When TiPdCu in I4mm (on the lattice of HfPdCu) is calculated with DFT-PBEsol, the ab-plane ρ × λ is 14.18 10⁻¹⁶ Ω m² and the product of resistivity and electron mean free path along the c direction is 18.01 10⁻¹⁶ Ω m².

When ordered Cd0.875Zn0.125Te in P3m1 is calculated with PET-MAD-S 1.6 (machine-learned potential), the elastic stiffness c44 is 10.22 GPa, the Poisson's ratio (Voigt–Reuss–Hill average) is 0.355, the v_L (polycrystal) is 3.118 km s⁻¹, the polycrystalline transverse sound velocity is 1.479 km s⁻¹ and the θ_D from elastic constants is 152.4 K.

When Hg2Mg3S2Te3 in R3m is calculated with PET-OMat-S (machine-learned potential), the elastic stiffness c44 is 9.72 GPa, the Poisson's ratio (Voigt–Reuss–Hill average) is 0.356, the v_L (polycrystal) is 3.327 km s⁻¹, the polycrystalline transverse sound velocity is 1.571 km s⁻¹ and the θ_D from elastic constants is 167.7 K.

When Hf2ScN in P6_3/mmc (+2.4% uniaxial strain along [11-20], other dimensions held) is calculated with DFT-PBEsol, the electronic DOS in a window of about ±0.2 eV centered on the Fermi energy is 1.024 states/eV per atom, the strain energy per atom is 7.331 meV per atom and the uniaxial stress (tension positive) is 5.676 GPa.

We ran DFT-r2SCAN on Zr2N in P4_2/mnm and found that its density is 6.734 g cm⁻³, its average nearest-neighbor distance ⟨d_NN⟩ is 2.270 Å, its lattice parameter a is 5.416 Å, its unit-cell parameter c is 3.304 Å and its mean distance between the zirconium site and the 3 closest atoms is 2.271 Å.

When Zr2NbRh in P4/mmm is calculated with r2SCAN-L, the formation enthalpy is -0.38 eV/atom.

When AgIn4AlSe8 in P-42m is calculated with PET-OMAD-S (machine-learned potential), the bulk modulus K is 28 GPa.

When MgCdPtO4 in Imma is calculated with DFT-PBEsol, the polycrystalline transverse sound velocity is 2.348 km s⁻¹ and the θ_D from elastic constants is 343.0 K.

When RbAu3S2 in P-3m1 is calculated with SevenNet-0 (machine-learned potential), the elastic stiffness c44 is 2.56 GPa, the Poisson's ratio (Voigt–Reuss–Hill average) is 0.401, the v_L (polycrystal) is 1.293 km s⁻¹, the polycrystalline transverse sound velocity is 0.526 km s⁻¹ and the θ_D from elastic constants is 56.54 K.

We ran DFT-HSE06 on Sc2RuNi in P4/mmm and found that its electronic DOS in a window of about ±0.2 eV centered on the Fermi energy is 0.264 states/eV per atom, its Voigt–Reuss–Hill shear modulus is 67.38 GPa, its Hill Young's modulus E_H is 172.4 GPa, its elastic stiffness c11 is 257.1 GPa, its elastic stiffness c12 is 78.45 GPa and its elastic stiffness c13 is 65.60 GPa.

We ran DFT-PBEsol on Ca2PtGaN in P4/mmm (remark: without LO-TO splitting) and found that its highest-frequency Γ mode without LO–TO splitting is 760 cm^-1.

When CuAuSn in I4/mmm (+1% biaxial strain in the (001) plane) is calculated with r2SCAN+SOC, the electronic DOS in a window of about ±0.2 eV centered on the Fermi energy is 0.288 states/eV per atom, the strain energy per atom is 1.289 meV per atom and the average in-plane normal stress (+ tensile, − compressive) is 0.986 GPa.

We ran HISS on PdCu3 in R-3m and found that its electronic DOS in a window of about ±0.4 eV centered on the Fermi energy is 0.223 states/eV per atom.

When LaGdCo6B4 in P6/mmm is calculated with WC, the electronic DOS in a window of about ±0.4 eV centered on the Fermi energy is 0.602 states/eV per atom, the spin polarization around the Fermi energy is 2.38 % and the max. atomic spin moment m_s is 6.896 μB.

When AlB4As5 in R3m is calculated with PET-MAD-S 1.6 (machine-learned potential), the mean atomic volume is 15.3 Å3/atom.

When Co2NiFe3 in C2/m is calculated with RPA@PBEsol (remark: doubtful: it includes the strain energy of another functional's geometry), the formation enthalpy is -0.04 eV/atom.